Calculated properties

According to LDA, a 2D sheet of rhombohedral Hf2N2ClBr in R3m, No. 160 (1 layer thick) (remark: doubtful: it includes the strain energy of another functional's geometry) has a formation enthalpy of -2.1 eV/atom.